Task: estimate the r2SCAN result for cubic Ir2Sc2O7 (Fd-3m).
Answer: largest atomic moment 0.49 μB, magnetisation 0.19 T, size of the spin polarisation at Fermi level 99 % and lead of parallel spins over the best other order 7 meV per magnetic atom

Q: What does r2SCAN give for hexagonal Mn6Si2B (P-62m)?
A: The largest atomic moment is 3.04 μB, the magnetisation is 1.91 T, the size of the spin polarisation at Fermi level is 0.00 % and the lead of parallel spins over the best other order is 31 meV per magnetic atom.

Q: What does r2SCAN+U give for trigonal Co5BiCa24O36 (P-3) (remark: the magnetic order is undecided)?
A: The largest atomic moment is 1.07 μB, the magnetisation is 0.00 T and the lead of parallel spins over the best other order is 0.0 meV per magnetic atom.

Q: What does r2SCAN give for cubic PdNi16Mn15 (Fm-3m)?
A: The largest atomic moment is 3.76 μB, the magnetisation is 2.11 T, the size of the spin polarisation at Fermi level is 14 % and the lead of parallel spins over the best other order is 28 meV per magnetic atom.

Q: What does r2SCAN give for tetragonal GaMnGe (P4/nmm)?
A: The largest atomic moment is 3.42 μB, the magnetisation is 0.00 T, the size of the spin polarisation at Fermi level is 0.00 % and the lead of parallel spins over the best other order is -18 meV per magnetic atom.
As measured, it has an ordered moment of 1.66 μB (Cu2Sb type, for Mn, M(I) site) and a saturation magnetisation of 0.417 T (293 K).

Q: What does r2SCAN+rVV10 give for In31OsTe16S32 (Cm) (remark: the magnetic order is undecided)?
A: The largest atomic moment is 0.39 μB, the magnetisation is 0.00 T and the lead of parallel spins over the best other order is 0.0 meV per magnetic atom.

Q: What does HSE06 give for monoclinic Rh15Co8NiS32 (C2/m) (remark: the magnetic order is undecided)?
A: The largest atomic moment is 2.50 μB, the magnetisation is 0.01 T and the lead of parallel spins over the best other order is -25 meV per magnetic atom.

Task: estimate the r2SCAN result for tetragonal Ga3Fe5Ge2 (P4/mmm).
Answer: largest atomic moment 2.82 μB, magnetisation 0.00 T, size of the spin polarisation at Fermi level 0.00 % and lead of parallel spins over the best other order -61 meV per magnetic atom

Task: estimate the PBE0 result for Ca7Mg4PdO12 (P3m1).
Answer: largest atomic moment 1.30 μB and magnetisation 0.00 T

Task: estimate the PBEsol result for trigonal Ti2CrO6 (P-31m).
Answer: largest atomic moment 1.70 μB, magnetisation 0.27 T, size of the spin polarisation at Fermi level 100 % and lead of parallel spins over the best other order 61 meV per magnetic atom

Q: What does r2SCAN give for MgMn2Ni9 (P4/mmm)?
A: The largest atomic moment is 3.51 μB, the magnetisation is 1.02 T, the size of the spin polarisation at Fermi level is 33 % and the lead of parallel spins over the best other order is 8 meV per magnetic atom.

Task: estimate the r2SCAN result for cubic Cr4InS8 (F-43m).
Answer: largest atomic moment 2.68 μB, magnetisation 0.50 T, size of the spin polarisation at Fermi level 100 % and lead of parallel spins over the best other order 18 meV per magnetic atom

Q: What does HSE06 give for orthorhombic Cu3SiS4 (Pmn21)?
A: The largest atomic moment is 0.19 μB and the magnetisation is 0.08 T.

Q: What does r2SCAN+U give for triclinic Ti7Fe9O24 (P1) (remark: the magnetic order is undecided)?
A: The largest atomic moment is 3.93 μB, the magnetisation is 0.77 T and the lead of parallel spins over the best other order is -32 meV per magnetic atom.

Q: What does r2SCAN give for cubic Ni6La12Ca (Im-3) (remark: the magnetic order is undecided)?
A: The largest atomic moment is 0.18 μB, the magnetisation is 0.03 T and the size of the spin polarisation at Fermi level is 4 %.

Task: estimate the r2SCAN+D4 result for monoclinic NbTa2Se2S4 (Cm).
Answer: largest atomic moment 0.54 μB, magnetisation 0.00 T, size of the spin polarisation at Fermi level 0.00 % and lead of parallel spins over the best other order -15 meV per magnetic atom